Simulation summary

With DD-PBE0 on HSE06 geometries, we obtain for the chromium-gallium pair (Cr$_\text{i}$–Ga$_\text{Si}$) in diamond cubic Si in Fd$\bar{3}$m, no. 227 (charge 0, spin 5/2, about C3v symmetry, nucleus: Si with 4 Si at 2.36 Å, 4.53 Å from the atom with the most spin, mean of 3 alike) (remark: the isotropic part lacks core polarization) a ²⁹Si a$_{iso}$ of -3.53 MHz and a ²⁹Si dipolar hyperfine coupling T (A∥ = a$_{iso}$ + 2T) of -0.18 MHz.
Calculations on the oxygen-magnesium pair (O$_\text{i}$–Mg$_\text{Si}$) in 4H-SiC in P6$_3$mc, no. 186 (4H polytype, charge +1, spin 1/2, on the quasi-cubic site of Si, about C1 symmetry, nucleus: Si with 4 C at 1.86 to 1.90 Å, 1.87 Å from the atom with the most spin) with PBEsol on HSE06 geometries (remark: the isotropic part lacks core polarization) yield a ²⁹Si a$_{iso}$ of 15.8 MHz and a ²⁹Si dipolar hyperfine coupling T (A∥ = a$_{iso}$ + 2T) of 0.17 MHz.